According to r2SCAN+rVV10 and HSE06, Ba5Fe4S11 (Pmn21) has a highest thickness-shear piezoelectric coupling K² of 0.7 %, a maximum e31,f of 0.15 C/m² and an energy harvesting figure of merit in the optimum orientation of 0.19 GPa.

According to r2SCAN+rVV10 and PBEsol+U, MgMnTe2 (P-4m2, No. 115) has a highest thickness-shear piezoelectric coupling K² of 1.0 %, a maximum e31,f of 0.12 C/m² and an energy harvesting figure of merit in the optimum orientation of 0.2 GPa.

At the r2SCAN and HSE06 level, Ba2CuSi2O7 (P-42_1m, No. 113) shows a highest thickness-shear piezoelectric coupling K² of 1.3 %, a maximum e31,f of 0.21 C/m² and an energy harvesting figure of merit in the optimum orientation of 0.6 GPa.

According to DFT (r2SCAN), RbB3O5 (P2_12_12_1, No. 19) has a highest thickness-shear piezoelectric coupling K² of 3.1 %, a maximum e31,f of 0.33 C/m² and an energy harvesting figure of merit in the optimum orientation of 2.5 GPa.

At the DFT (r2SCAN) level, BiMg2RhO6 (R3, No. 146) shows a highest thickness-shear piezoelectric coupling K² of 0.3 %, a maximum e31,f of 0.34 C/m² and an energy harvesting figure of merit in the optimum orientation of 0.74 GPa.

According to r2SCAN+rVV10 and r2SCAN, chalcopyrite In0.5Al0.5As has a highest thickness-shear piezoelectric coupling K² of 0.0 %, a maximum e31,f of 0.04 C/m² and an energy harvesting figure of merit in the optimum orientation of 0 GPa.

According to DFT (r2SCAN), Mg2(AsO4)F (Cc) has a highest thickness-shear piezoelectric coupling K² of 1.5 %, a maximum e31,f of 0.38 C/m² and an energy harvesting figure of merit in the optimum orientation of 2.3 GPa.

At the DFT (r2SCAN) level, MgTiNi2Sb2 (I-42d, No. 122) shows a highest thickness-shear piezoelectric coupling K² of 0.2 %, a maximum e31,f of 0.17 C/m² and an energy harvesting figure of merit in the optimum orientation of 0.13 GPa.

According to r2SCAN+rVV10 and r2SCAN, BaCaZnP2 (Cmc2_1, No. 36) has a highest thickness-shear piezoelectric coupling K² of 14.6 %, a maximum e31,f of 1.26 C/m² and an energy harvesting figure of merit in the optimum orientation of 9.3 GPa.

At the r2SCAN+U and HSE06 level, FeIn(AsO4)2 (I-4m2) shows a highest thickness-shear piezoelectric coupling K² of 3.0 %, a maximum e31,f of 0.64 C/m² and an energy harvesting figure of merit in the optimum orientation of 2.9 GPa.

According to DFT (r2SCAN), La3AlO6 (Cmc21) has a highest thickness-shear piezoelectric coupling K² of 0.5 %, a maximum e31,f of 0.47 C/m² and an energy harvesting figure of merit in the optimum orientation of 1.6 GPa.

According to r2SCAN+rVV10 and r2SCAN, Zn3In2Se6 (R3, No. 146) has a highest thickness-shear piezoelectric coupling K² of 1.1 %, a maximum e31,f of 0.23 C/m² and an energy harvesting figure of merit in the optimum orientation of 0.58 GPa.